Simulation summary

crystal & symmetry & case & functional & result \\
\hline
triclinic In$_{2}$SiS$_{3}$ & P$\bar{1}$ & neutral S antisite on the In site (1-fold site), 36-atom cell, from the pure elements & rVV10 & defect formation energy 1.56 eV \\
orthorhombic ZnTaNbN$_{4}$ & Imma & - & PBEsol & volume 11.7 Å^3/atom \\